Simulation summary

We ran r2SCAN+rVV10 on Ba on Cd's site in zinc-blende CdTe (space group F-43m) and found that its distance from the Ba atom to its nearest neighbour, Te (charge +1) is 3.25 Å, its displacement of the Ba atom from the lattice site (charge +1) is 1.34 Å, its distance from the Ba atom to its nearest neighbour, Te (charge 0) is 3.21 Å and its displacement of the Ba atom from the lattice site (charge 0) is 1.70 Å.